At the HSE06 level, tetragonal Ca<sub>2</sub>ScAg<sub>3</sub> (space group No. 123) shows a volume of 24 Å³ per atom.
At the vdW-DF2 level, tetragonal AlSc<sub>3</sub>Ru<sub>2</sub> (space group No. 123) shows a density of states within about 0.2 eV of the Fermi level of 0.559 states/eV per atom.